{"formula": "CIn", "sg": "Pc", "xc": "r²SCAN+rVV10", "formation enthalpy [eV per atom]": 0.0}
{"formula": "Ba2Mo2N4Sn", "sg": "Immm", "xc": "r2SCAN meta-GGA", "formation enthalpy [eV per atom]": -0.6}
{"formula": "AlRuO4", "sg": "P21/c", "xc": "r2SCAN meta-GGA", "formation enthalpy [eV per atom]": -2.0}
{"formula": "B2Co3Hf", "sg": "R-3m", "xc": "r2SCAN meta-GGA", "formation enthalpy [eV per atom]": -0.5}
{"formula": "InP5Zn4", "sg": "Pm", "xc": "r²SCAN+rVV10", "formation enthalpy [eV per atom]": -0.2}
{"formula": "Ba2K2OTe2", "sg": "I4/mmm", "xc": "r2SCAN meta-GGA", "formation enthalpy [eV per atom]": -1.9}
{"formula": "OV", "sg": "Pmmn", "xc": "HSEsol", "formation enthalpy [eV per atom]": -2.5, "experimental value": "OV (face-centred cubic, Fm-3m): formation enthalpy = -431.8 kJ/mol (298 K)"}
{"formula": "CuGe3", "sg": "P-3m1", "xc": "r2SCAN meta-GGA", "formation enthalpy [eV per atom]": 0.1}
{"formula": "ScMnAl", "sg": "P4/nmm", "xc": "r²SCAN+rVV10", "formation enthalpy [eV per atom]": -0.3}
{"formula": "HgLiNaO2", "sg": "P4/nmm", "xc": "r2SCAN meta-GGA", "formation enthalpy [eV per atom]": -1.3}
{"formula": "TiNb3Fe4Al16", "sg": "P4/mmm", "xc": "DFT (PBEsol)", "formation enthalpy [eV per atom]": -0.4}
{"formula": "As4CdSi2Zn", "sg": "I-4", "xc": "HSE06 hybrid DFT", "formation enthalpy [eV per atom]": -0.2}
{"formula": "Bi2Se5Si", "sg": "C2/m", "xc": "r²SCAN+rVV10", "formation enthalpy [eV per atom]": -0.3}
{"formula": "La2O5Sr2", "sg": "C2/m", "xc": "r2SCAN meta-GGA", "formation enthalpy [eV per atom]": -3.3}
{"formula": "Ge2HfN5Y", "sg": "Cmme", "xc": "r2SCAN meta-GGA", "formation enthalpy [eV per atom]": -0.8}
{"formula": "Se5Sn2Sr", "sg": "Pccn", "xc": "r2SCAN meta-GGA", "formation enthalpy [eV per atom]": -0.9}